Calculated properties

Calculations on Li2Yb8O9 (P-31m) with DFT-r2SCAN yield a crystallographic density D_x of 10.44 g/cm^3, an energy relative to the most stable decomposition products of 86 meV atom⁻¹ and an atomisation energy per atom of 5.26 eV atom⁻¹.

Calculations on MoSi2-type Hf2Cu (I4/mmm, No. 139) with DFT-r2SCAN yield a crystallographic density D_x of 12.56 g/cm^3, an energy relative to the most stable decomposition products of -51 meV atom⁻¹, an atomisation energy per atom of 5.69 eV atom⁻¹ and a total density of states (TDOS) at E_F of 0.47 per eV per atom.

Calculations on Be4SiN4 (Pmma, No. 51) with DFT-PBE yield a crystallographic density D_x of 2.97 g/cm^3 and an atomisation energy per atom of 5.59 eV atom⁻¹.

Calculations on the lithium lanthanum ruthenium oxide LiLa2RuO6 (R-3, No. 148) with r2SCAN+rVV10 yield a crystallographic density D_x of 6.72 g/cm^3, an energy relative to the most stable decomposition products of 6 meV atom⁻¹ and an atomisation energy per atom of 6.15 eV atom⁻¹.

Calculations on antiperovskite Ti3InC (Pm-3m) with DFT-r2SCAN yield a crystallographic density D_x of 5.93 g/cm^3, an energy relative to the most stable decomposition products of -10 meV atom⁻¹, an atomisation energy per atom of 5.46 eV atom⁻¹ and a total density of states (TDOS) at E_F of 0.63 per eV per atom.

With r2SCAN+U, we obtain for manganous oxide (R3m, No. 160) a crystallographic density D_x of 4.57 g/cm^3. Experiment gives MnO (Fm-3m) a density of 5.43 g/cm³ (293 K).

With DFT-r2SCAN, we obtain for the Ta-Fe compound Ta4Fe3 (P6/mmm, No. 191) a crystallographic density D_x of 14.12 g/cm^3, an atomisation energy per atom of 6.61 eV atom⁻¹ and a total density of states (TDOS) at E_F of 0.726 per eV per atom.

With r2SCAN+rVV10, we obtain for IO2 (P21/c) a crystallographic density D_x of 5.56 g/cm^3, an energy relative to the most stable decomposition products of 12 meV atom⁻¹ and an atomisation energy per atom of 2.64 eV atom⁻¹. When it is measured, the density is 4.97 g/cm³.

Calculations on β-MnS (F-43m) with DFT-r2SCAN yield a crystallographic density D_x of 3.40 g/cm^3 and an atomisation energy per atom of 4.21 eV atom⁻¹. In experiments on MnS (F-43m), the density is 3.3 g/cm³ (β, cubic, 298 K). In experiments on MnS (Fm-3m), the cohesive energy is 773.7 kJ/mol (298 K).

Calculations on the Th-In compound ThIn (Cmcm, No. 63) with DFT-PBEsol yield a crystallographic density D_x of 10.50 g/cm^3 and a total density of states (TDOS) at E_F of 1.07 per eV per atom.

Calculations on the sodium beryllium antimonide NaBeSb (P213, No. 198) with DFT-r2SCAN yield a crystallographic density D_x of 3.55 g/cm^3, an energy relative to the most stable decomposition products of 162 meV atom⁻¹ and an atomisation energy per atom of 2.62 eV atom⁻¹. In experiments on NaBeSb (Ni2In type, P63/mmc), the density is 3.71 g/cm³ (directly measured density).

With r2SCAN+U, we obtain for Ni2F7 (Cm) a crystallographic density D_x of 3.76 g/cm^3 and an energy relative to the most stable decomposition products of 95 meV atom⁻¹.

With DFT-PBE, we obtain for B2 FeCo a crystallographic density D_x of 8.28 g/cm^3, an energy relative to the most stable decomposition products of -6 meV atom⁻¹, an atomisation energy per atom of 5.03 eV atom⁻¹ and a total density of states (TDOS) at E_F of 0.72 per eV per atom. Experiment gives FeCo (Pm-3m) a density of 8.23 g/cm³ (wairauite, calculated from X-ray cell).

With DFT-r2SCAN, we obtain for thallous arsenate (I-43m, No. 217) a crystallographic density D_x of 8.02 g/cm^3, an energy relative to the most stable decomposition products of 130 meV atom⁻¹ and an atomisation energy per atom of 3.62 eV atom⁻¹.

With r2SCAN+rVV10, we obtain for thallium(I) orthovanadate (Imm2, No. 44) a crystallographic density D_x of 8.01 g/cm^3 and an atomisation energy per atom of 4.61 eV atom⁻¹.

Calculations on magnesium titanium trioxide (R32, No. 155) with r2SCAN+U yield a crystallographic density D_x of 3.91 g/cm^3. Experiment gives MgTiO3 (geikielite, ilmenite type, R-3) a density of 3.896 g/cm³ (299 K, X-ray diffraction).

With DFT-PBE, we obtain for the barium chromium sulfide Ba3CrS5 (I4/mcm, No. 140) a crystallographic density D_x of 4.20 g/cm^3, an energy relative to the most stable decomposition products of 15 meV atom⁻¹ and an atomisation energy per atom of 4.42 eV atom⁻¹.

Calculations on Mn2S6O21 (R3, No. 146) with DFT-r2SCAN yield a crystallographic density D_x of 2.38 g/cm^3, an energy relative to the most stable decomposition products of 20 meV atom⁻¹ and an atomisation energy per atom of 4.27 eV atom⁻¹.

Calculations on yttrium oxytungstate (P42/mnm, No. 136) with DFT-PBE yield a crystallographic density D_x of 6.13 g/cm^3 and an atomisation energy per atom of 6.93 eV atom⁻¹. Experimentally, Y2WO6 (P21/m) has a density of 6630 kg/m³.

Calculations on the chromium niobium fluoride CrNbF6 (P-1, No. 2) with r2SCAN+rVV10 yield a crystallographic density D_x of 4.07 g/cm^3, an energy relative to the most stable decomposition products of 69 meV atom⁻¹ and an atomisation energy per atom of 5.05 eV atom⁻¹.

With DFT-r2SCAN, we obtain for BeInAlTe4 (I-4) a crystallographic density D_x of 5.09 g/cm^3, an energy relative to the most stable decomposition products of 9 meV atom⁻¹ and an atomisation energy per atom of 3.18 eV atom⁻¹.

With DFT-r2SCAN, we obtain for SrReOF4 (C2/c, No. 15) a crystallographic density D_x of 5.37 g/cm^3, an energy relative to the most stable decomposition products of 100 meV atom⁻¹ and an atomisation energy per atom of 5.15 eV atom⁻¹.

With DFT-r2SCAN, we obtain for the thallium thorium fluoride Tl2ThF6 (Pccm, No. 49) a crystallographic density D_x of 5.93 g/cm^3, an energy relative to the most stable decomposition products of 113 meV atom⁻¹ and an atomisation energy per atom of 4.95 eV atom⁻¹.

Calculations on the actinium tantalum oxide AcTaO4 (C2/c, No. 15) with DFT-r2SCAN yield a crystallographic density D_x of 8.80 g/cm^3 and an atomisation energy per atom of 7.31 eV atom⁻¹.

With DFT-r2SCAN, we obtain for SnNbS2 (P63/mmc) a crystallographic density D_x of 5.41 g/cm^3, an energy relative to the most stable decomposition products of 0 meV atom⁻¹, an atomisation energy per atom of 4.89 eV atom⁻¹ and a total density of states (TDOS) at E_F of 0.28 per eV per atom. When it is measured, the density is 5.51 g/cm³ (X-ray density, X-ray powder diffraction).

Calculations on the strontium calcium chloride SrCa2Cl6 (C2/c, No. 15) with DFT-r2SCAN yield a crystallographic density D_x of 2.68 g/cm^3, an energy relative to the most stable decomposition products of 36 meV atom⁻¹ and an atomisation energy per atom of 4.27 eV atom⁻¹.

With DFT-r2SCAN, we obtain for RbPaS3 (I4/mcm) a crystallographic density D_x of 4.74 g/cm^3 and an atomisation energy per atom of 4.99 eV atom⁻¹.

With r2SCAN+rVV10, we obtain for the cesium mercury chloride CsHgCl3 (Pnma, No. 62) a crystallographic density D_x of 4.80 g/cm^3 and an atomisation energy per atom of 2.59 eV atom⁻¹.

With DFT-r2SCAN, we obtain for the calcium rhenium technetium oxide Ca2ReTcO6 (P21, No. 4) a crystallographic density D_x of 6.83 g/cm^3 and an atomisation energy per atom of 5.84 eV atom⁻¹.

With r2SCAN+U, we obtain for the cobalt molybdenum chloride CoMoCl5 (C2/m, No. 12) a crystallographic density D_x of 3.22 g/cm^3 and an energy relative to the most stable decomposition products of 19 meV atom⁻¹.

With DFT-r2SCAN, we obtain for the lithium silver iodide LiAgI2 (P4/mmm, No. 123) a crystallographic density D_x of 5.40 g/cm^3 and an atomisation energy per atom of 2.55 eV atom⁻¹.

With DFT-r2SCAN, we obtain for Tl4GeTe3 (I4/mcm, No. 140) (no spin) a crystallographic density D_x of 8.42 g/cm^3, an atomisation energy per atom of 2.60 eV atom⁻¹ and a total density of states (TDOS) at E_F of 0.01 per eV per atom.